Calculated properties

| compound | symmetry | system | functional | remark | result | expt. |
|---|---|---|---|---|---|---|
| C8H7BrO2 | P-1 | -2% biaxial strain in the (001) plane | r²SCAN+D3(BJ) | - | calculated bandgap 2.50 eV | - |
| Pb4SrTe5 | R-3m | +1.6% biaxial strain in the (0001) plane | GGA-PBEsol | - | cell volume per atom 34.6 Å3/atom | - |
| BeTe<sub>4</sub>Zn<sub>3</sub> | I-42m | - | r2SCAN meta-GGA | - | cell volume per atom 26.8 Å3/atom | - |
| AgCo<sub>2</sub>Ni | P2<sub>1</sub>/m | - | HSE12s | doubtful: the run may have ended in a false, metastable or unconverged electronic or spin state | N(E) within ~0.2 eV of E<sub>F</sub> 0.241 states/eV per atom; spin polarization near the Fermi level -5.98 %; largest on-site spin moment 2.344 μB | - |
| O<sub>12</sub>PbSnSr<sub>8</sub> | R-3 | [11-20] axis strained uniaxially by +2% | AM05 | - | calculated minimum direct energy gap 2.376 eV | - |
| HfNb<sub>3</sub>O<sub>8</sub> | R-3m | - | MACE-MPA-0 (machine-learned potential) | - | shear modulus (VRH average) 75.12 GPa; polycrystalline Young's modulus (Hill) 206.9 GPa; c<sub>11</sub> 383.8 GPa; c<sub>12</sub> 207.6 GPa; c<sub>13</sub> 252.8 GPa; c<sub>33</sub> 326.7 GPa | - |
| Be<sub>4</sub>Mg<sub>2</sub>SeTe<sub>5</sub> | Cm | under an applied pressure of 3 GPa | HSE06 hybrid DFT | - | calculated minimum direct energy gap 2.884 eV | - |
| CaCu<sub>2</sub>F<sub>8</sub>Sr | I422 | - | GGA-PBEsol | - | heat of formation -2.70 eV/atom | - |
| Al<sub>3</sub>F<sub>4</sub>GaS<sub>4</sub> | P3m1 | - | HSE06+D3 | - | cell volume per atom 19.5 Å3/atom | - |
| PdCoNi2Ge2 | P-6m2 | - | HSE06 hybrid DFT | - | cell volume per atom 12.3 Å3/atom | - |
| AsBiPbS<sub>5</sub> | P-1 | - | GGA-PBEsol | - | cell volume per atom 24.1 Å3/atom | - |
| CoRuSi<sub>3</sub>V | Pmm2 | - | GGA-PBEsol | - | cell volume per atom 13.9 Å3/atom | - |
| Nb2Fe3Ni | R-3m | spins up-up-down | GGA-PBEsol | - | magnetization M 0.05 μ_B/atom | - |
| ilmenite-type ZnSnO3 | R-3 | +1% uniaxial strain along [0001] | r2SCAN meta-GGA | - | length of lattice vector a 5.298 Å; c-axis length 14.22 Å; D<sub>calc</sub> 6.691 g/cm³; mean nearest-neighbour distance 2.038 Å; shortest Zn–neighbor distance in the first coordination shell 2.036 Å; d<sub>max</sub> from Zn to its first coordination shell 2.299 Å | unstrained ZnSnO3 (ilmenite, R-3): a = 5.284, c = 14.091 Å (powder X-ray diffraction) |
| Ba<sub>5</sub>BiO<sub>2</sub>P | Cm | - | SevenNet-0+D3(BJ) (machine-learned potential) | - | shear modulus (VRH average) 15.83 GPa; polycrystalline Young's modulus (Hill) 41.14 GPa; Poisson's ratio from the Hill-averaged bulk and shear moduli 0.299; longitudinal sound velocity v<sub>l</sub> (polycrystalline) 3.195 km s⁻¹; transverse elastic wave velocity in the polycrystal 1.710 km s⁻¹; Debye temperature (elastic) 177.9 K | - |
| Mg2PbCl6 | P-31m | - | PET-MAD-S 1.6 (machine-learned potential) | - | bulk modulus 39 GPa | - |
| Cu<sub>2</sub>Ge | Fm-3m | - | TM | doubtful: it includes the strain energy of another functional's geometry | heat of formation 0.16 eV/atom | - |
| LaHfNbO6 | P312 | - | HSE06 hybrid DFT | - | calculated bandgap 5.40 eV | - |
| Zr2AgAuIn4 | Amm2 | - | r2SCAN meta-GGA | - | cell volume per atom 20.8 Å3/atom | - |
| CaCuSe<sub>4</sub>Zn<sub>2</sub> | I-42m | [110] axis strained uniaxially by +2.4% | SCAN+rVV10 | doubtful: the average over energy may be far from the value at the Fermi level itself, and can even change the other way | N(E) within ~0.2 eV of E<sub>F</sub> 0.951 states/eV per atom | - |
| CH<sub>7</sub>N<sub>7</sub>O<sub>4</sub> | Pc | -3% biaxial strain parallel to (001), zero out-of-plane strain | rVV10 | - | conduction-band effective mass 4.57 mₑ | - |
| Si<sub>4</sub>Ti<sub>2</sub>WZr | Pmmm | - | PET-OMat-S (machine-learned potential) | - | frequency of the lowest Γ-point optical mode (negative values denote imaginary frequencies) -100.9 1/cm | - |
| Ca<sub>5</sub>Ni<sub>2</sub>S<sub>12</sub>Sr<sub>3</sub> | R32 | ε<sub>biax</sub> = -0.8% in the (11-20) plane | PET-OMAD-S (machine-learned potential) | - | strain energy 0.778 meV/atom; average of the two in-plane principal stresses (tension taken as positive) -0.758 GPa | - |
| Ag3AuO6 | P1 | - | TM | doubtful: it includes the strain energy of another functional's geometry | heat of formation -0.08 eV/atom | - |
| STeY | Cm | - | GGA-PBEsol | doubtful | conduction-band effective mass 0.36 mₑ | - |
| C<sub>5</sub>Nb<sub>2</sub>Ta<sub>2</sub> | Cm | ε<sub>biax</sub> = +2.4% in the (001) plane | optB88-vdW | - | N(E) within ~0.2 eV of E<sub>F</sub> 0.401 states/eV per atom | - |
| F<sub>6</sub>KSb | Fm-3m | - | GGA-PBEsol | - | mean electronic dielectric constant ε<sub>∞</sub> 1.663; n<sub>avg</sub> (long-wavelength limit, mean over directions) 1.290; Δn (n<sub>e</sub> − n<sub>o</sub>) 0.000 | - |
| C<sub>2</sub>CoPu | Amm2 | ε<sub>biax</sub> = +2.25% in the (001) plane | GGA-PBEsol | - | length of lattice vector a 3.638 Å; unit-cell parameter b 4.589 Å; c-axis length 5.750 Å; D<sub>calc</sub> 11.31 g/cm³; mean nearest-neighbour distance 1.838 Å; shortest Pu–neighbor distance in the first coordination shell 2.610 Å | - |
| Ba<sub>2</sub>Lu<sub>2</sub>Se<sub>5</sub> | Ima2 | - | r2SCAN meta-GGA | - | cell volume per atom 33.2 Å3/atom | - |
| FeAlSi2 | Cmcm | - | vdW-DF-cx | doubtful: it includes the strain energy of another functional's geometry | heat of formation -0.35 eV/atom | - |
| AsHf<sub>2</sub>Mg<sub>2</sub>Sb | Cmcm | ε<sub>biax</sub> = -0.5% in the (001) plane | r²SCAN-L | - | N(E) within ~0.4 eV of E<sub>F</sub> 0.427 states/eV per atom | - |
| CuGaTe<sub>2</sub> | Pm | ε<sub>biax</sub> = +0.8% in the (001) plane | r²SCAN+D3(BJ) | - | strain energy 0.735 meV/atom; average of the two in-plane principal stresses (tension taken as positive) 0.561 GPa | - |